Calculated properties

crystal; space group; functional; theoretical minimum direct energy gap [eV]
trigonal KTlCl2; P-3m1, no. 164; DFT (PBE); 3.685